DFT results

Within r2SCAN+SOC, Sr₃ZnN (Pm3̄m) is found to have a density of states N(E) averaged over approximately E_F ± 0.4 eV of 0.707 states/eV per atom.

Substitutional boron on the carbon site (B_C) (site 4 of 4) in Hf₃Ta₄C₇ (R3̄m) (4.76% B) was studied in GGA-PBEsol, where its density of states N(E) averaged over approximately E_F ± 0.4 eV equals 0.247 states/eV per atom.

Substitutional titanium on the zirconium site (Ti_Zr) (site 3 of 3) in Zr₅Ru (P4/mmm) (1 in 20) was studied in optB86b-vdW, where its density of states N(E) averaged over approximately E_F ± 0.4 eV equals 1.178 states/eV per atom.

Within rev-vdW-DF2, a neutral Te-on-Ta antisite in ZrTaSeTe3 (P3m1) (24-atom cell) is found to have a density of states N(E) averaged over approximately E_F ± 0.4 eV of 0.448 states/eV per atom.

A neutral oxygen vacancy (V_O) in BaPdSbO₆ (P312) (27-atom cell) was studied in r²SCAN, where its density of states N(E) averaged over approximately E_F ± 0.4 eV equals 0.518 states/eV per atom.

A neutral indium-on-scandium antisite (In_Sc) (12-fold site) in Sc₃InO₂ (Pmmn) (24-atom cell) was studied in r²SCAN, where its density of states N(E) averaged over approximately E_F ± 0.4 eV equals 0.290 states/eV per atom.

Within HSE, a neutral S vacancy in USiS (P4/nmm) (24-atom cell) is found to have a density of states N(E) averaged over approximately E_F ± 0.4 eV of 0.353 states/eV per atom, a spin polarization near E_F of 31.99 %, a total spin magnetic moment of the cell of 18.48 μ_B and a maximum site-projected spin moment of 1.945 μ_B.

Within r2SCAN+SOC, Zr₃IrN (Cmcm) is found to have a density of states N(E) averaged over approximately E_F ± 0.4 eV of 0.537 states/eV per atom.